Computed values

At the r²SCAN+D3(BJ) level, 2H-tungsten(IV) selenide ((0001) plane strained biaxially by +2.25%) shows a calculated band gap of 0.90 eV. In experiments on unstrained WSe2 (2H, P63/mmc), the band gap is 1.2 eV (bulk, indirect).